DFT results

Within DFT (PBE), Ge1 Si3 (space group No. 156) is found to have a mass density of 3.063 g/cm^3, a mean distance to the closest neighbouring atom of 2.389 Å, a lattice parameter a of 3.903 Å, a cell length c of 6.446 Å, an average bond length from Si to its 4 closest atoms of 2.394 Å and an average bond length from Ge to its 4 closest atoms of 2.415 Å.
Within PBE+D3(BJ), Pt1 S4 Sn1 (space group No. 10) is found to have a hole effective mass (harmonic mean over directions) of 0.496 mₑ.
Within DFT (PBEsol), the (11-20) surface of Sn2CGe (space group R3m) (5.9 Å film) is found to have a CBM depth below vacuum of 4.22 eV.
Within PBE+rVV10L, Ir1 Sn2 (space group No. 225) is found to have a DOS near E_F (about ±0.2 eV) of 0.459 states/eV per atom and an average electron speed at the Fermi level of 7.306 10⁵ m/s.
rock-salt ScBi(001) (14.9 Å film) was studied in DFT (PBEsol), where its surface energy σ equals 0.59 J/m2.
Within WC, Al at the Pt position (Al_Pt) in a sheet of Pt1 S2 (25% Al) (remark: doubtful: the moment doesn't fit the electron count, so bands are partly filled on this k-mesh) is found to have a total spin magnetic moment of the cell of 0.564 μ_B and a maximum site-projected spin moment of 0.049 μ_B.
Within DFT (PBEsol), a neutral Sb vacancy (site 1 of 5) in In4AlSb5 (space group Cm) (30-atom cell) is found to have a mean outward displacement of first-shell atoms from the defect site of -0.558 Å and a greatest distance moved by any host atom of 0.819 Å.
Fe (space group No. 225) was studied in WC, where its DOS near E_F (about ±0.2 eV) equals 1.607 states/eV per atom and its average electron speed at the Fermi level equals 3.769 10⁵ m/s.